First-principles data

Rh<sub>2</sub>IrGa<sub>4</sub> intermetallic (#65) by r2SCAN -> reflectance (450 nm) 47 %, reflectance (550 nm) 53 %, reflectance (633 nm) 48 %, reflectance (650 nm) 47 %
WRu<sub>3</sub> intermetallic (#59) by r2SCAN -> states at Fermi level with spin-orbit coupling 1.00 per eV per atom, cohesive energy with spin-orbit coupling 6.51 eV/atom